Simulation summary

Q: What does rev-vdW-DF2 give for solid Cr(C14H17)2 (C14H17 has SMILES Cc1cc2c(C)c(C)c(C)c(C)c2[cH-]1) (C2/c phase, molecular solid, 2 formula units in each primitive cell)?
A: The mean Cr-C bond length is 2.159 Å, the shortest intermolecular C-H contact is 2.74 Å, the shortest intermolecular H-H contact is 2.19 Å and the shortest intermolecular C-C contact is 3.55 Å.